Simulation summary

α-cristobalite SiO2(101) with 2.4 OSiMe3 and 2.4 OH per nm², N atom (in a molecule with no bond to the surface; bonded to 2 C and Hf; one of 3 alike) of intact adsorbed HfCp(NMe2)3, coverage 0.61 per nm² by PBEsol ΔSCF on r2SCAN+rVV10 geometries (remark: its lab check passed, but had no case like this; one of several forms of this termination) -> N 1s core-level binding energy (CLBE, from the surface's pre-adsorption vacuum level, aligned to one measured peak) 402.27 eV
bare Mo(110), N atom (bonded to 2 C and W, and to Mo of the surface) of intact adsorbed W(NtBu)2(NMe2)2, coverage 0.65 per nm² by PBEsol ΔSCF on r2SCAN+rVV10 geometries (remark: its lab check passed, but had no case like this; partly dissociated, with a bond stretched by over 18%; at best metastable, as a reacted form is lower) -> N 1s BE (vs. EF, one-point calibration to experiment) 398.36 eV
clean (10-10) surface of β-Si3N4, surface N atom (bonded to 3 Si, and to Al of the adsorbate; 0.1 Å below the adsorbate-free surface's top heavy atom) beside reacted AlMe3 (split into CH3Al (on N) and 2 × CH3 (on Si)), areal coverage of 0.76 per square nanometer by HSE06 ΔSCF on r2SCAN+rVV10 geometries (remark: its lab check passed, but had no case like this; other products may be lower) -> N 1s core-level binding energy (CLBE, from the surface's pre-adsorption vacuum level, aligned to one measured peak) 404.28 eV, N 1s BE shift from the substrate signal 0.69 eV
bare monoclinic HfO2(001), N atom (in C4H13N2Si; bonded to 2 C and Si, and to Hf of the surface) of reacted SiH(NMe2)3 (split into C4H13N2Si (on Hf and O) and C2H6N (on Hf)), coverage 0.95 per nm² by r2SCAN ΔSCF on r2SCAN+rVV10 geometries (remark: its lab check passed, but had no case like this; the surface is metastable, as it has a lower form; other products may be lower) -> N 1s core-level binding energy (CLBE, from the surface's pre-adsorption vacuum level, aligned to one measured peak) 404.46 eV